Simulation summary

* vacant O site near the boundary between non-crystalline Al2O3 and non-crystalline InGa3Zn2O8, z = 6.5 Å into a-InGa3Zn2O8 (z = 0 at interface 2), bonding neighbors: 1 Ga, 2 In, 1 Zn: HISS (remark: one site in one model; shallow levels aren't counted; a nearby site is lower; a lower state of another sort isn't counted; a lower structure may be missing) equilibrium charge state for EF = E_VBM of a-InGa3Zn2O8 2 e, defect charge state with the Fermi level at the conduction band edge of amorphous InGa3Zn2O8 0.00 e